Simulation summary

At the PET-MAD-S 1.6 (machine-learned potential) level, the yttrium scandium nitride Y2Sc3N5 (space group Immm) shows a min. optical phonon freq. at Γ (imag. as negative) of 139.8 cm-1.

At the HSE06 hybrid DFT level, a (11-20)-oriented Ga2AsSb surface (space group P3m1) (6.3 Å thick layer) shows a calculated minimum direct band gap of 1.604 eV. In the lab, bulk GaAs0.5Sb0.5 (alloy, F-43m) shows a band gap of 0.81 eV.

At the PBE+SOC level, a (010)-oriented surface of indium iodide InI (space group Cmcm) (12.5 Å thick layer) shows an electron affinity (EA) of 3.10 eV.

According to DFT-LDA, gold incorporated on the silver sublattice (AuAg) in AlAgCu2 intermetallic (space group P2/m) (25% Au substitution) has an electronic density of states near the Fermi level (within about 0.4 eV) of 0.285 states/eV per atom.